DFT results

[DFT-PBEsol] VRh (space group P2/m): density of states within about 0.2 eV of the Fermi energy = 0.735 states/eV per atom, Hill-averaged shear modulus G_H = 106.2 GPa, VRH Young's modulus = 280.0 GPa, ν (Hill average) = 0.318, polycrystalline longitudinal elastic wave velocity v_l = 6.412 km/s, v_t (polycrystal) = 3.309 km/s
[DFT-PBEsol] AuMg3Zn2 (space group Amm2): E_form = -0.24 eV atom⁻¹
[DFT-r2SCAN] Rb2MgGeTe4 (space group I-42m), under biaxial strain of +1.6% in the (100) plane, other dimensions fixed: energy difference ΔE with respect to the unstrained lattice = 2.651 meV per atom, average in-plane stress (tensile positive) = 0.717 GPa
[DFT-r2SCAN] InGa2SbN4 (space group R3m): density of states within about 0.2 eV of the Fermi energy = 0.368 states/eV per atom